{"compound": "SnPbPt6", "space_group": "#225", "method": "DFT (r2SCAN)", "area-weighted mean surface energy from the Wulff construction [J/m^2]": 1.29, "flatness of the Wulff polyhedron": 1, "Wulff shape elongation": 1, "sphericity of the Wulff shape": 0.95, "formation energy of a 5 nm nanoparticle [eV/atom]": -0.078}
{"compound": "AlKTeSe", "space_group": "#69", "method": "r2SCAN+rVV10", "area-weighted mean surface energy from the Wulff construction [J/m^2]": 0.35, "percentage area of the main crystallographic form in the equilibrium habit [%]": 20, "flatness of the Wulff polyhedron": 1.28, "Wulff shape elongation": 1.44, "sphericity of the Wulff shape": 0.91, "formation energy of a 5 nm nanoparticle [eV/atom]": -1.040}
{"compound": "Ca11KSb6", "space_group": "#129", "method": "r2SCAN+rVV10", "area-weighted mean surface energy from the Wulff construction [J/m^2]": 0.43, "percentage area of the main crystallographic form in the equilibrium habit [%]": 56, "flatness of the Wulff polyhedron": 2.66, "Wulff shape elongation": 1, "sphericity of the Wulff shape": 0.78, "formation energy of a 5 nm nanoparticle [eV/atom]": -0.890}
{"compound": "scheelite-type lutetium orthoarsenate", "method": "DFT (r2SCAN)", "area-weighted mean surface energy from the Wulff construction [J/m^2]": 1.22, "percentage area of the main crystallographic form in the equilibrium habit [%]": 37, "flatness of the Wulff polyhedron": 1.34, "Wulff shape elongation": 1, "sphericity of the Wulff shape": 0.94, "formation energy of a 5 nm nanoparticle [eV/atom]": -2.446}
{"compound": "HgCaC4", "space_group": "#191", "method": "r2SCAN+rVV10", "area-weighted mean surface energy from the Wulff construction [J/m^2]": 1.01, "percentage area of the main crystallographic form in the equilibrium habit [%]": 49, "flatness of the Wulff polyhedron": 3.97, "Wulff shape elongation": 1, "sphericity of the Wulff shape": 0.71, "formation energy of a 5 nm nanoparticle [eV/atom]": -0.040}
{"compound": "KEuSi", "space_group": "Cmcm", "method": "r2SCAN+rVV10", "area-weighted mean surface energy from the Wulff construction [J/m^2]": 0.31, "percentage area of the main crystallographic form in the equilibrium habit [%]": 52, "flatness of the Wulff polyhedron": 2.31, "Wulff shape elongation": 1.24, "sphericity of the Wulff shape": 0.78, "formation energy of a 5 nm nanoparticle [eV/atom]": -0.215}
{"compound": "Sc2Cs3Te4", "space_group": "#164", "method": "r2SCAN+rVV10", "remark": "with most of the surface rearranged", "area-weighted mean surface energy from the Wulff construction [J/m^2]": 0.27, "percentage area of the main crystallographic form in the equilibrium habit [%]": 58, "flatness of the Wulff polyhedron": 1.36, "Wulff shape elongation": 1, "sphericity of the Wulff shape": 0.88, "formation energy of a 5 nm nanoparticle [eV/atom]": -1.208}
{"compound": "Fe11YGe", "space_group": "#129", "method": "DFT (r2SCAN)", "area-weighted mean surface energy from the Wulff construction [J/m^2]": 1.39, "percentage area of the main crystallographic form in the equilibrium habit [%]": 53, "flatness of the Wulff polyhedron": 2.29, "Wulff shape elongation": 1, "formation energy of a 5 nm nanoparticle [eV/atom]": 0.066}
{"compound": "Na2SiAs2", "space_group": "#72", "method": "r2SCAN+rVV10", "area-weighted mean surface energy from the Wulff construction [J/m^2]": 0.48, "percentage area of the main crystallographic form in the equilibrium habit [%]": 31, "flatness of the Wulff polyhedron": 1.12, "Wulff shape elongation": 1.34, "sphericity of the Wulff shape": 0.92, "formation energy of a 5 nm nanoparticle [eV/atom]": -0.375}
{"compound": "Cu4Hf8NaSi8As4Te2Se2Cl", "space_group": "#139", "method": "r2SCAN+rVV10", "area-weighted mean surface energy from the Wulff construction [J/m^2]": 0.42, "percentage area of the main crystallographic form in the equilibrium habit [%]": 80, "flatness of the Wulff polyhedron": 8.76, "Wulff shape elongation": 1, "sphericity of the Wulff shape": 0.47}
{"compound": "GdPSe", "space_group": "#62", "method": "DFT (r2SCAN)", "area-weighted mean surface energy from the Wulff construction [J/m^2]": 0.52, "percentage area of the main crystallographic form in the equilibrium habit [%]": 48, "flatness of the Wulff polyhedron": 2.15, "Wulff shape elongation": 1.04, "sphericity of the Wulff shape": 0.79, "formation energy of a 5 nm nanoparticle [eV/atom]": -1.495}
{"compound": "RbMn7Ge2", "space_group": "Cmcm", "method": "DFT (r2SCAN)", "area-weighted mean surface energy from the Wulff construction [J/m^2]": 0.59, "percentage area of the main crystallographic form in the equilibrium habit [%]": 53, "Wulff shape elongation": 1.02, "formation energy of a 5 nm nanoparticle [eV/atom]": 0.071}
{"compound": "Al2GaZr", "space_group": "#123", "method": "DFT (r2SCAN)", "area-weighted mean surface energy from the Wulff construction [J/m^2]": 0.91, "percentage area of the main crystallographic form in the equilibrium habit [%]": 97, "flatness of the Wulff polyhedron": 1.02, "Wulff shape elongation": 1, "sphericity of the Wulff shape": 0.86, "formation energy of a 5 nm nanoparticle [eV/atom]": -0.355}
{"compound": "Sn8In3Rh9K3", "space_group": "#187", "method": "r2SCAN+rVV10", "area-weighted mean surface energy from the Wulff construction [J/m^2]": 0.36, "percentage area of the main crystallographic form in the equilibrium habit [%]": 77, "flatness of the Wulff polyhedron": 6.1, "Wulff shape elongation": 1, "sphericity of the Wulff shape": 0.56, "formation energy of a 5 nm nanoparticle [eV/atom]": -0.290}
{"compound": "Pd4Fe", "space_group": "#12", "method": "DFT (r2SCAN)", "area-weighted mean surface energy from the Wulff construction [J/m^2]": 1.50, "percentage area of the main crystallographic form in the equilibrium habit [%]": 29, "flatness of the Wulff polyhedron": 1.06, "Wulff shape elongation": 1.11, "sphericity of the Wulff shape": 0.90, "formation energy of a 5 nm nanoparticle [eV/atom]": 0.081}
{"compound": "SnSrAs", "space_group": "#129", "method": "DFT-PBEsol", "area-weighted mean surface energy from the Wulff construction [J/m^2]": 0.38, "percentage area of the main crystallographic form in the equilibrium habit [%]": 62, "flatness of the Wulff polyhedron": 1.24, "Wulff shape elongation": 1, "sphericity of the Wulff shape": 0.80, "formation energy of a 5 nm nanoparticle [eV/atom]": -0.659}
{"compound": "K4Si5O12", "space_group": "#82", "method": "DFT (r2SCAN)", "area-weighted mean surface energy from the Wulff construction [J/m^2]": 0.23, "percentage area of the main crystallographic form in the equilibrium habit [%]": 77, "flatness of the Wulff polyhedron": 1, "Wulff shape elongation": 4.24, "sphericity of the Wulff shape": 0.70, "formation energy of a 5 nm nanoparticle [eV/atom]": -2.680}
{"compound": "KNaBa4C12H7", "space_group": "#156", "method": "DFT (r2SCAN)", "area-weighted mean surface energy from the Wulff construction [J/m^2]": 0.34, "percentage area of the main crystallographic form in the equilibrium habit [%]": 81, "flatness of the Wulff polyhedron": 8.83, "Wulff shape elongation": 1, "sphericity of the Wulff shape": 0.47}
{"compound": "SrK6Si4O12", "space_group": "#12", "method": "DFT (r2SCAN)", "area-weighted mean surface energy from the Wulff construction [J/m^2]": 0.41, "percentage area of the main crystallographic form in the equilibrium habit [%]": 35, "flatness of the Wulff polyhedron": 1.06, "Wulff shape elongation": 2.51, "sphericity of the Wulff shape": 0.79, "formation energy of a 5 nm nanoparticle [eV/atom]": -2.598}
{"compound": "RuNaRb3Br6", "space_group": "#167", "method": "r2SCAN+rVV10", "area-weighted mean surface energy from the Wulff construction [J/m^2]": 0.31, "percentage area of the main crystallographic form in the equilibrium habit [%]": 51, "flatness of the Wulff polyhedron": 1, "Wulff shape elongation": 1.38, "sphericity of the Wulff shape": 0.93, "formation energy of a 5 nm nanoparticle [eV/atom]": -1.400}
{"compound": "Sc7Zr11HgB34Bi", "space_group": "P3m1", "method": "DFT (r2SCAN)", "area-weighted mean surface energy from the Wulff construction [J/m^2]": 0.76, "percentage area of the main crystallographic form in the equilibrium habit [%]": 83, "flatness of the Wulff polyhedron": 9.56, "Wulff shape elongation": 1}
{"compound": "V7TiO16", "space_group": "#6", "method": "DFT (r2SCAN)", "area-weighted mean surface energy from the Wulff construction [J/m^2]": 0.77, "percentage area of the main crystallographic form in the equilibrium habit [%]": 40, "flatness of the Wulff polyhedron": 1.07, "Wulff shape elongation": 1.17, "sphericity of the Wulff shape": 0.85, "formation energy of a 5 nm nanoparticle [eV/atom]": -2.637}
{"compound": "Zr4Si4As2SeS", "space_group": "#99", "method": "DFT (r2SCAN)", "area-weighted mean surface energy from the Wulff construction [J/m^2]": 0.61, "percentage area of the main crystallographic form in the equilibrium habit [%]": 71, "flatness of the Wulff polyhedron": 4.62, "Wulff shape elongation": 1, "sphericity of the Wulff shape": 0.63, "formation energy of a 5 nm nanoparticle [eV/atom]": -0.923}
{"compound": "Sr8Ti7O24", "space_group": "#14", "method": "r2SCAN+U", "area-weighted mean surface energy from the Wulff construction [J/m^2]": 0.89, "percentage area of the main crystallographic form in the equilibrium habit [%]": 50, "flatness of the Wulff polyhedron": 1.8, "formation energy of a 5 nm nanoparticle [eV/atom]": -3.151}
{"compound": "Mn2Fe2BSb2", "space_group": "I4/m", "method": "DFT (r2SCAN)", "area-weighted mean surface energy from the Wulff construction [J/m^2]": 0.71, "percentage area of the main crystallographic form in the equilibrium habit [%]": 70, "flatness of the Wulff polyhedron": 1, "Wulff shape elongation": 1.82, "sphericity of the Wulff shape": 0.84, "formation energy of a 5 nm nanoparticle [eV/atom]": 0.002}
{"compound": "Bi12Te17", "space_group": "#12", "method": "r2SCAN+rVV10", "area-weighted mean surface energy from the Wulff construction [J/m^2]": 0.22, "percentage area of the main crystallographic form in the equilibrium habit [%]": 36, "flatness of the Wulff polyhedron": 2.07, "Wulff shape elongation": 1.07, "formation energy of a 5 nm nanoparticle [eV/atom]": -0.104}
{"compound": "Sc2B2Cl", "space_group": "#194", "system": "face: (0 0 1)", "method": "DFT (r2SCAN)", "area-weighted mean surface energy from the Wulff construction [J/m^2]": 0.99, "percentage area of the main crystallographic form in the equilibrium habit [%]": 55, "flatness of the Wulff polyhedron": 2.65, "Wulff shape elongation": 1, "sphericity of the Wulff shape": 0.79, "formation energy of a 5 nm nanoparticle [eV/atom]": -1.086}
{"compound": "InHg2Ti4C3", "space_group": "#160", "method": "DFT (r2SCAN)", "area-weighted mean surface energy from the Wulff construction [J/m^2]": 0.85, "percentage area of the main crystallographic form in the equilibrium habit [%]": 54, "flatness of the Wulff polyhedron": 2.54, "Wulff shape elongation": 1, "sphericity of the Wulff shape": 0.74, "formation energy of a 5 nm nanoparticle [eV/atom]": -0.559}
{"compound": "barium ruthenium trioxide", "space_group": "#166", "method": "DFT (r2SCAN)", "area-weighted mean surface energy from the Wulff construction [J/m^2]": 0.86, "flatness of the Wulff polyhedron": 1, "Wulff shape elongation": 1.91, "formation energy of a 5 nm nanoparticle [eV/atom]": -1.926}
{"compound": "TaNaO2", "space_group": "#194", "method": "DFT (r2SCAN)", "area-weighted mean surface energy from the Wulff construction [J/m^2]": 1.47, "percentage area of the main crystallographic form in the equilibrium habit [%]": 34, "flatness of the Wulff polyhedron": 1.4, "Wulff shape elongation": 1, "sphericity of the Wulff shape": 0.90, "formation energy of a 5 nm nanoparticle [eV/atom]": -2.308}
{"compound": "GaBiO3", "space_group": "#87", "method": "DFT (r2SCAN)", "area-weighted mean surface energy from the Wulff construction [J/m^2]": 0.62, "percentage area of the main crystallographic form in the equilibrium habit [%]": 52, "flatness of the Wulff polyhedron": 1, "Wulff shape elongation": 1.24, "sphericity of the Wulff shape": 0.90, "formation energy of a 5 nm nanoparticle [eV/atom]": -1.593}
{"compound": "AuPtCa2C8", "space_group": "#187", "method": "DFT (r2SCAN)", "area-weighted mean surface energy from the Wulff construction [J/m^2]": 0.62, "percentage area of the main crystallographic form in the equilibrium habit [%]": 65, "flatness of the Wulff polyhedron": 6.34, "Wulff shape elongation": 1, "sphericity of the Wulff shape": 0.57, "formation energy of a 5 nm nanoparticle [eV/atom]": -0.109}